DFT-r2SCAN predicts that Al5GaN2P3As (Cm) has an electron effective mass m* of 0.17 m_e.

DFT-HSE06 predicts that a neutral O vacancy defect (Va_O) (next to 1 Ti and 2 V) in TiVO₄ (Pnc2) (supercell of 24 atoms) has a density of states within about 0.4 eV of the Fermi energy of 0.010 states/eV per atom, a net μ_spin per cell of 6 μB and a maximum site-projected spin moment of 1.521 μB.

DFT-PBEsol predicts that HfZrO₄ (Pc) has a volume of 11.1 Å³/atom.

AM05 predicts that the (101̄0) surface of MgLaAu₂Zn₂ (P3̄m1) (7.8 Å thick film) (remark: doubtful: it includes the strain energy of another functional's geometry) has a γ_surf of 1.42 J/m².